{"formula": "MoRh2", "sg": "Cmcm, orthorhombic", "case": "at the lattice parameters of MoPd2", "xc": "DFT-r2SCAN", "mean nearest-neighbor separation [angstrom]": 2.727, "mean Rh-site bond distance (CN = 12) [angstrom]": 2.754}